Computed values

Compound & Space group & Theory & Result \\
\hline
Sn(AsO$_4$)(OH)·H$_2$O & P$\bar{1}$ & r²SCAN & calculated smallest valence-to-conduction band separation at the same k-point 4.01 eV \\
CaMgCd$_2$Te$_4$ & I$\bar{4}$ & r²SCAN & rigidity modulus 9.2 GPa; tensile modulus 25.4 GPa \\